Calculated properties

Crystal & Symmetry & System & Method & Result \\
\hline
trigonal SnCu$_4$Pd$_7$ & P$\bar{3}$m1, trigonal & - & r²SCAN & states at the Fermi level per eV per atom of its element (Pd 4d) 0.32; states at the Fermi level per eV per atom of its element (Cu 3d) 0.14; states at the Fermi level per eV per atom of its element (Sn 5s) 0.085; states at the Fermi level per eV per atom of its element (Sn 5p) 0.41 \\
monoclinic europium oxyhydroxide & - & - & r²SCAN & magnetic moment 1.50 μB per atom \\
tetragonal GaKPo$_2$ & I4/mcm, tetragonal & - & r²SCAN+rVV10 & states at Fermi level with spin-orbit coupling 0.013 per eV per atom \\
SrBeGe2O6 & C2/c & - & r²SCAN & nearest neighbours (Be–O) 1.60 Å; nearest neighbours (Ge–O) 1.71 Å; nearest neighbours (Sr–O) 2.43 Å \\
Tl2Nb3TeS6 & P-62m & - & r²SCAN & volume 22.5 Å³ per atom \\
Ca5(AsO4)3F & P-1 & - & r²SCAN & electron density of states mass 0.50 m_e; effective density of conduction states at 300 K 8.9e+18 per cm³; distance to the next conduction band 1.43 eV; hole mass 22 m_e; hole density of states mass 13 m_e; effective density of valence states at 300 K 1.2e+21 per cm³ \\
orthorhombic osmium hexafluoride & - & Os-189 Moessbauer spectrometry & r²SCAN+rVV10 & isomer shift against a source of ¹⁸⁹Ir (Os) -0.86 mm/s \\
rhombohedral Sn$_2$AuSb & R3m, rhombohedral & - & r²SCAN+rVV10 & mean Bader basin volume (Au) 25.8 Å³; mean Bader basin volume (Sn) 23.3 Å³; mean Bader basin volume (Sb) 31.3 Å³ \\
rhombohedral Sn$_2$CuPd$_4$Ca & R$\bar{3}$m, rhombohedral & - & r²SCAN & quadrupole coupling size (Cu) 7.37 MHz; highest NQR line (Cu) 3.68 MHz; field gradient Vzz (Sn) 9.99 ×10²¹ V/m²; field gradient's asymmetry (Sn) 0.00 \\
La6Pt5Cu & P-1 & - & r²SCAN & plasma frequency 2.96 eV; rms Fermi velocity 3.57 ×10⁵ m/s; resistivity times mean free path 21.5 ×10⁻¹⁶ Ω m²; lowest plasma frequency 2.79 eV; highest plasma frequency 3.12 eV; resistivity times mean free path along best axis 19.4 ×10⁻¹⁶ Ω m² \\
Cs2Pt3Po4 & Fmmm & - & r²SCAN+rVV10 shifted to the HSE06 gap & refractive index at 589 nm (along a) 4.61; refractive index at 589 nm (along b) 4.13; refractive index at 589 nm (along c) 3.99 \\
orthorhombic AlPt$_2$ & Pnma, orthorhombic & - & r²SCAN & states at Fermi level with spin-orbit coupling 0.38 per eV per atom; cohesive energy with spin-orbit coupling 5.49 eV/atom \\